Simulation summary

LDA (VWN) gives Hf8Au2SiGeC4 in Imm2 (remark: doubtful: it includes the strain energy of another functional's geometry) a ΔE_mix vs. P-6m2 Hf4AuGeC2 and P-6m2 Hf4AuSiC2 of 0.579 meV/atom.